[DFT (r2SCAN)] BaFeRh3As3 (Cmme): density ρ = 7.93 g/cm3, signed distance to the hull of all other phases (positive above) = 83 meV atom⁻¹, cohesive energy E_c = 4.60 eV per atom, DOS(E_F) = 0.37 per eV per atom
[r²SCAN+rVV10] magnesium orthogermanate (Pnma): density ρ = 4.08 g/cm3, cohesive energy E_c = 5.33 eV per atom; vs measured: density 4.029 g/cm³ (olivine, single crystal, 298 K)
[DFT (r2SCAN)] Ti4Re2O (Fd-3m): density ρ = 9.74 g/cm3, signed distance to the hull of all other phases (positive above) = 118 meV atom⁻¹, cohesive energy E_c = 6.24 eV per atom, DOS(E_F) = 0.41 per eV per atom
[DFT (r2SCAN)] Zr5Ge3 (P63/mcm): density ρ = 7.04 g/cm3, signed distance to the hull of all other phases (positive above) = -12 meV atom⁻¹, cohesive energy E_c = 5.89 eV per atom, DOS(E_F) = 0.42 per eV per atom; vs measured: density 7.29 g/cm³ (Mn5Si3 type, x-ray density)
[DFT (r2SCAN)] NiPbGe (Cmcm): density ρ = 9.52 g/cm3, signed distance to the hull of all other phases (positive above) = 72 meV atom⁻¹, cohesive energy E_c = 3.88 eV per atom, DOS(E_F) = 0.48 per eV per atom
[DFT (r2SCAN)] ordered In0.25Al0.75N (I-42m): density ρ = 4.53 g/cm3, signed distance to the hull of all other phases (positive above) = 54 meV atom⁻¹, cohesive energy E_c = 5.24 eV per atom
[DFT (r2SCAN)] ZnAl2Ge3Te3 (C2/m): density ρ = 4.66 g/cm3, signed distance to the hull of all other phases (positive above) = 63 meV atom⁻¹, cohesive energy E_c = 3.31 eV per atom, DOS(E_F) = 0.06 per eV per atom
[r²SCAN+rVV10] Cu6Ge4Si6P12S (I-43m): density ρ = 4.05 g/cm3, cohesive energy E_c = 4.19 eV per atom
[r²SCAN+U] MnTi3O8 (P2/m): density ρ = 3.88 g/cm3, signed distance to the hull of all other phases (positive above) = 40 meV atom⁻¹
[r²SCAN+rVV10] tellurium trioxide (Pnma): density ρ = 6.30 g/cm3, signed distance to the hull of all other phases (positive above) = 21 meV atom⁻¹, cohesive energy E_c = 3.75 eV per atom; vs measured: TeO3 (α): density 5.07 g/cm³
[r²SCAN+rVV10] AgCuZnGeO4 (I-4): density ρ = 6.19 g/cm3, cohesive energy E_c = 4.21 eV per atom, DOS(E_F) = 0.088 per eV per atom
[r²SCAN+U] Ti5GeO12 (I-4m2): density ρ = 4.10 g/cm3, signed distance to the hull of all other phases (positive above) = 22 meV atom⁻¹